Calculated properties

crystal & system & theory & remark & reactive adsorption energy from the gas (negative if exothermic) [eV] \\
\hline
atomic H adsorbed on Si(111), with one H on each top Si atom & coverage 0.87 per nm², reacted: H2 (with H from the surface, unbound) & r²SCAN+rVV10 & not checked against measurements; other products may be lower & -1.20 \\
PCl3 adsorbed on bare Rh(111) & coverage 1.01 per nm², reacted: split into P (on Rh) and 3 × Cl (on Rh), 3 P-Cl bonds opened & vdW-DF2 & the same calculation in r2SCAN+rVV10 missed its lab check; other products may be lower & -4.07 \\
SiH2(NEt2)2 adsorbed on dried amorphous SiO2, with strained, exposed Si and 1.4 free OH per nm² & coverage 0.69 per nm², reacted: split into SiC4H12N (on O) and C4H10N (on Si), 1 Si-N bond opened & ωB97M-V//r²SCAN+rVV10 & the same calculation in r2SCAN+rVV10 missed its lab check; one small patch, and a learned potential made the glass; the surface is metastable, as it has a lower form; other products may be lower & -3.89 \\
PCl3 on the bare TiN(100) surface & coverage 0.86 per nm², reacted: split into PCl2 (on Ti) and Cl (on Ti), 1 P-Cl bond opened & r²SCAN+rVV10 & this method missed its lab check & -3.44 \\
HI adsorption complex on clean Cu(111) & coverage 1.14 per nm², reacted: split into I (on Cu) and H (on Cu), 1 I-H bond opened & rev-vdW-DF2 & the same calculation in r2SCAN+rVV10 missed its lab check; other products may be lower & -1.94 \\
acetic acid adsorbed on hydroxylated monoclinic HfO2(-111), with 2.3 terminal OH and 2.3 bridging OH per nm² & coverage 0.76 per nm², reacted: split into C2H3O2 (on Hf) and H (on O), 1 O-H bond opened & r²SCAN+rVV10 & not checked against measurements; other products may be lower & -2.51 \\
Hf(NMe2)4 adsorbed on hydroxylated β-Ga2O3(010), with 5.8 terminal OH and 5.8 bridging OH per nm² & coverage 0.73 per nm², reacted: HfC8H26N4 (with H2 from the surface, on O) & rev-vdW-DF2//r²SCAN+rVV10 & not checked against measurements; other products may be lower & -2.82 \\
WCl5 adsorption complex on clean W(110) & coverage 0.88 per nm², reacted: split into WCl3 (on W) and 2 × Cl (on W), 2 W-Cl bonds opened & r²SCAN+rVV10 & this method missed its lab check; other products may be lower & -7.17 \\
MoF6 on am-InGaZnO4 with a surface OH concentration of 6.9×10¹⁴ cm⁻² & coverage 0.86 per nm², reacted: MoOF6 (with O from the surface, on In and Zn) & ωB97M-V//r²SCAN+rVV10 & not checked against measurements; one small patch, and a learned potential made the glass; the surface is metastable, as it has a lower form; other products may be lower & -2.71 \\
SiCl4 on alpha-Al2O3(0001) bearing 5.1 singly coordinated OH and 5.1 bridging OH per nm² & coverage 0.73 per nm², reacted: split into SiOHCl3 (with OH from the surface, unbound) and Cl (on Al), 1 Si-Cl bond opened & r²SCAN+rVV10 & not checked against measurements; other products may be lower & -1.40 \\
AlMe2Cl adsorbed on bare tetragonal SrTiO3(001), TiO2-ended & coverage 0.83 per nm², reacted: split into AlCH3 (on O and Sr), CH3 (on Ti) and Cl (on Ti), 1 Al-C and 1 Al-Cl bonds opened & RPBE-D3//r²SCAN+rVV10 & not checked against measurements; the real surface's reconstruction is left out; counts from the monomer, though the vapour can be largely dimers; other products may be lower & -3.09 \\
ZnEt2 adsorbed on bare Ge(100), with buckled dimers (p(2×2)) & coverage 0.78 per nm², reacted: split into ZnC2H5 (on Ge) and C2H5 (on Ge), 1 Zn-C bond opened & RPBE-D3//r²SCAN+rVV10 & the same calculation in r2SCAN+rVV10 missed its lab check; other products may be lower & -1.89 \\
trisilylamine adsorbed on bare Pt(111) & coverage 0.94 per nm², reacted: split into Si3NH3 (on Pt) and 6 × H (on Pt), 6 Si-H bonds opened & r²SCAN+rVV10 & this method missed its lab check & -7.60 \\
InMe3 adsorbed on fluorinated rutile TiO2(110), with 5.2 terminal F and 5.2 bridging F per nm² & coverage 0.87 per nm², reacted: split into InCH3 (on F and O) and C2H6 (unbound), 2 In-C bonds opened and 1 C-C bond formed & RPBE-D3//r²SCAN+rVV10 & not checked against measurements; depends on the slab's thickness; the surface is metastable, as it has a lower form; other products may be lower & -3.08 \\
HCl on the fluorinated (111) surface of bixbyite Y2O3 carrying 9.3 F atoms per nm² & coverage 0.52 per nm², reacted: split into Cl (on Y) and H (on O), 1 Cl-H bond opened & r²SCAN+rVV10 & not checked against measurements; one of several forms of this termination; other products may be lower & -1.70 \\
AlMe2(OiPr) adsorbed on Mo(110), with half a layer of O in threefold hollows (2×1) & coverage 0.89 per nm², reacted: split into AlC4H10O (on Mo and O) and CH3 (on Mo), 1 Al-C bond opened & rev-vdW-DF2 & not checked against measurements; counts from the monomer, though the vapour can be largely dimers; other products may be lower & -2.82 \\
ClF3 adsorbed on bare NiAl(110) & coverage 1.08 per nm², reacted: split into Cl (on Al and Ni) and 3 × F (on Al), 3 Cl-F bonds opened & vdW-DF2 & the same calculation in r2SCAN+rVV10 missed its lab check & -12.05 \\
TiBr4 on the bare CoSi2(111) surface, terminated by a complete Si-Co-Si trilayer & coverage 0.91 per nm², reacted: split into TiBr3 (on Co and Si) and Br (on Co and Si), 1 Br-Ti bond opened & r²SCAN+rVV10 & not checked against measurements; other products may be lower & -1.85 \\
SOCl2 on the bare RuAl(110) surface & coverage 1.00 per nm², reacted: split into SO (on Al and Ru) and 2 × Cl (on Al and Ru), 2 S-Cl bonds opened & vdW-DF2 & the same calculation in r2SCAN+rVV10 missed its lab check; other products may be lower & -5.12 \\
SiH4 adsorbed on bare GaN(10-10) & coverage 1.01 per nm², reacted: split into SiH3 (on N) and H (on Ga), 1 Si-H bond opened & RPBE-D3//r²SCAN+rVV10 & not checked against measurements; other products may be lower & -2.17 \\
SOCl2 adsorbed on bare cubic TaN(100), distorted & coverage 0.65 per nm², reacted: split into SO (on Ta) and 2 × Cl (on Ta), 2 S-Cl bonds opened & vdW-DF2 & the same calculation in r2SCAN+rVV10 missed its lab check; the clean slab has a lower form in this method; distant slab atoms move, so it may depend on the cell's size; the thin slab distorts; the surface is metastable, as it has a lower form & -7.47 \\
Me3Al on the unpassivated Ru(0001) surface & coverage 0.99 per nm², reacted: split into AlCH3 (on Ru) and 2 × CH3 (on Ru), 2 Al-C bonds opened & rev-vdW-DF2 & the same calculation in r2SCAN+rVV10 missed its lab check; counts from the monomer, though the vapour can be largely dimers; other products may be lower & -2.93 \\
HCOOH on the bare AlN(10-10) surface & coverage 1.08 per nm², reacted: split into CHO2 (on Al) and H (on N), 1 O-H bond opened & rev-vdW-DF2//r²SCAN+rVV10 & not checked against measurements; other products may be lower & -4.01 \\
SiH3(NEt2) adsorbed on bare Co(0001) & coverage 1.19 per nm², reacted: split into SiC4H11N (on Co) and 2 × H (on Co), 2 Si-H bonds opened & rev-vdW-DF2 & the same calculation in r2SCAN+rVV10 missed its lab check; other products may be lower & -2.87 \\